* beta-Si3N4, C interstitial, q = -2, 3-fold coordinated N site, host N–Si bond lengths 1.73–1.74 Å: r2SCAN (remark: such values missed their lab check) initial-state N 1s core-level binding energy shift relative to the pristine crystal for an atom 0.8 Å from the defect center -2.00 eV, initial-state N 1s BE shift vs. pristine bulk (one atom at 2.6 Å from the defect center, lower-valued of 2 distinct environments there) -1.68 eV, N 1s BE shift vs. defect-free bulk in the initial-state approximation (single atom 2.6 Å from the defect centre, higher-valued of 2 environments at this distance) -1.35 eV, initial-state N 1s core-level binding energy shift relative to the pristine crystal for an atom 2.7 Å from the defect center -0.99 eV, initial-state N 1s core-level binding energy shift relative to the pristine crystal for an atom 2.8 Å from the defect center -1.56 eV, initial-state N 1s core-level binding energy shift relative to the pristine crystal for an atom 3.0 Å from the defect center -2.19 eV
* Si2N2O (Cmc2_1, No. 36), O–H complex (O_N–H_i), in the q = 0 charge state: r2SCAN (remark: such values missed their lab check) initial-state N 1s core-level binding energy shift relative to the pristine crystal for an atom 4.7 Å from the defect center 0.00 eV
* hexagonal GaN, Sn–vacancy complex (Sn_Ga–V_N), in the q = 0 charge state: r2SCAN (remark: such values missed their lab check) initial-state N 1s core-level binding energy shift relative to the pristine crystal for an atom 2.5 Å from the defect center 0.34 eV, initial-state N 1s core-level binding energy shift relative to the pristine crystal for an atom 2.6 Å from the defect center -0.01 eV, initial-state N 1s core-level binding energy shift relative to the pristine crystal for an atom 2.7 Å from the defect center -0.04 eV, initial-state N 1s core-level binding energy shift relative to the pristine crystal for an atom 3.0 Å from the defect center 0.16 eV, initial-state N 1s core-level binding energy shift relative to the pristine crystal for an atom 3.2 Å from the defect center 0.19 eV, initial-state N 1s core-level binding energy shift relative to the pristine crystal for an atom 3.5 Å from the defect center -0.12 eV
* 2H-AlN, Ga substituting for Al, in the q = 0 charge state: r2SCAN (remark: such values missed their lab check) average change in nitrogen 1s binding energy from its perfect-crystal value for 3 atoms 1.9 Å from the defect center (initial-state approximation) 0.18 eV, initial-state N 1s core-level binding energy shift relative to the pristine crystal for an atom 2.0 Å from the defect center 0.20 eV, initial-state N 1s core-level binding energy shift relative to the pristine crystal for an atom 3.1 Å from the defect center 0.02 eV
* BN (F-43m, No. 216), Ti substituting for B, in the q = +1 charge state: r2SCAN (remark: such values missed their lab check) average change in nitrogen 1s binding energy from its perfect-crystal value for 4 atoms 1.8 Å from the defect center (initial-state approximation) 0.53 eV, initial-state N 1s core-level binding energy shift relative to the pristine crystal for an atom 3.0 Å from the defect center 0.76 eV